Within MACE-MPA-0 (machine-learned potential), Al2NP (space group R-3m) is found to have a Hill-averaged shear modulus G_H of 35.35 GPa, an isotropic Young's modulus in the Voigt–Reuss–Hill (VRH) scheme of 96.22 GPa, an elastic constant C11 of 146.3 GPa, an elastic constant C12 of 104.3 GPa, an elastic constant C13 of 74.85 GPa and an elastic constant C33 of 248.8 GPa.

Within r2SCAN+rVV10, ordered In₀.₅Al₀.₅P₀.₇₅Sb₀.₂₅ (space group Pm, No. 6) is found to have a Hill-averaged shear modulus G_H of 35.69 GPa, an isotropic Young's modulus in the Voigt–Reuss–Hill (VRH) scheme of 91.49 GPa, a Poisson's ratio ν_H in the Hill approximation of 0.282, a hardness (Vickers, empirical estimate) of 5.389 GPa and a polycrystalline longitudinal sound velocity of 5.315 km s⁻¹.

Within SevenNet-0 (machine-learned potential), ordered In₀.₆Al₀.₄As (space group Cm, No. 8) is found to have a Hill-averaged shear modulus G_H of 21.84 GPa, an isotropic Young's modulus in the Voigt–Reuss–Hill (VRH) scheme of 57.26 GPa, a Poisson's ratio ν_H in the Hill approximation of 0.311, a hardness (Vickers, empirical estimate) of 3.298 GPa, a polycrystalline longitudinal sound velocity of 4.093 km s⁻¹ and a S-wave velocity of the polycrystalline material of 2.144 km s⁻¹.

Within PET-OMat-S (machine-learned potential), NbMo5IrPt (space group Pmm2) is found to have a Hill-averaged shear modulus G_H of 75.11 GPa, an isotropic Young's modulus in the Voigt–Reuss–Hill (VRH) scheme of 204.3 GPa, a Poisson's ratio ν_H in the Hill approximation of 0.360, a polycrystalline longitudinal sound velocity of 5.235 km s⁻¹, a S-wave velocity of the polycrystalline material of 2.447 km s⁻¹ and a Θ_D (elastic) of 326.3 K.

Within PET-OMAD-S (machine-learned potential), PtAgRh₃ (space group R3m, No. 160) is found to have a Hill-averaged shear modulus G_H of 97.04 GPa, an isotropic Young's modulus in the Voigt–Reuss–Hill (VRH) scheme of 255.1 GPa, an elastic constant C11 of 406.0 GPa, an elastic constant C12 of 166.3 GPa, an elastic constant C13 of 139.2 GPa and an elastic constant C33 of 368.4 GPa.

Within SevenNet-l3i5 (machine-learned potential), ordered AlP₀.₅As₀.₅ (space group R3̄m, No. 166) is found to have a Hill-averaged shear modulus G_H of 38.33 GPa, an isotropic Young's modulus in the Voigt–Reuss–Hill (VRH) scheme of 100.7 GPa, an elastic constant C11 of 133.1 GPa, an elastic constant C12 of 58.04 GPa, an elastic constant C13 of 72.89 GPa and an elastic constant C33 of 141.8 GPa.

rock-salt AlP (space group Fm-3m) was studied in GFN1-xTB (tight binding), where its Hill-averaged shear modulus G_H equals 39.66 GPa, its isotropic Young's modulus in the Voigt–Reuss–Hill (VRH) scheme equals 103.4 GPa, its elastic constant C11 equals 159.8 GPa, its elastic constant C12 equals 51.45 GPa and its elastic constant C44 equals 32.12 GPa.

ordered Mg₀.₅Zn₀.₅O (space group R3̄m, No. 166) was studied in DFT-PBEsol, where its Hill-averaged shear modulus G_H equals 84.43 GPa, its isotropic Young's modulus in the Voigt–Reuss–Hill (VRH) scheme equals 217.5 GPa and its ΔE relative to Cm equals 0.84 meV atom⁻¹.